Simulation summary

H-covered Ru(0001) (θ = 1 ML, fcc sites), N atom (in a molecule with no bond to the surface; bonded to 2 C and Si) of intact adsorbed SiMe3(NEt2), adsorbate coverage of 0.99 per nm² | RPBE ΔSCF on r2SCAN+rVV10 geometries (remark: not checked against measurements; at best metastable, as a reacted form is lower; the hole is probably overscreened in this small cell) | core-level N 1s binding-energy shift (relative to N bonded to 2 C and Si in gaseous SiMe3(NEt2), after adding the adsorbate-free surface's work function) -0.81 eV
aminated monoclinic HfO2(001) with 3.8 × 10¹⁴ cm⁻² bridging NH2 and 3.8 × 10¹⁴ cm⁻² bridging OH, N atom (bonded to 2 C and Hf, and to Hf of the surface) of intact adsorbed Hf(NMe2)4, adsorbate coverage of 0.95 per nm² | r2SCAN ΔSCF on r2SCAN+rVV10 geometries (remark: not checked against measurements; the surface is metastable, as it has a lower form; at best metastable, as a reacted form is lower) | N 1s XPS chemical shift vs. N bonded to 2 C and one Hf in gaseous tetrakis(dimethylamido)hafnium -1.14 eV | initial-state contribution to the N 1s core-level shift relative to N bonded to 2 C and Hf in gas-phase Hf(NMe2)4 0.00 eV | final-state relaxation part of the N 1s chemical shift relative to N bonded to 2 C and one Hf in an isolated Hf(NMe2)4 molecule -1.14 eV
wurtzite AlN (space group P63mc), Hf on Al's site next to interstitial N, charge -2, atom: N with 5 Al at 1.94 to 2.05 Å, 1 Hf at 2.12 Å and 3 N at 2.28 to 2.31 Å, part of the defect | r2SCAN ΔSCF (remark: such values missed their lab check) | N 1s BE shift vs. pristine crystal -3.12 eV | N 1s initial-state CLS vs. defect-free bulk -2.85 eV | ΔE_B(N 1s) due to final-state effects (vs. the pristine host) -0.27 eV
(OH + H)/Ge(100)-(2×1) (one pair per dimer, all OH on one side of the row), N atom (in C6H18N3Sn; bonded to 2 C and Sn; one of 3 alike) of the adsorbed product of the step O-H* + Sn(NMe2)4 → O-Sn(NMe2)3* + HNMe2, adsorbate coverage of 0.78 per nm² | r2SCAN ΔSCF on r2SCAN+rVV10 geometries (remark: not checked against measurements; the product may have lower forms) | N 1s core-level shift relative to N bonded to 2 C and Sn in gas-phase Sn(NMe2)4 -0.32 eV | initial-state component of the N 1s chemical shift with respect to N with one Sn and 2 C neighbours in tetrakis(dimethylamido)tin(IV) vapour 0.80 eV | ΔE_FS, final-state part of the N 1s CLS referenced to N bound to 2 C and Sn in gaseous Sn(N(CH3)2)4 -1.12 eV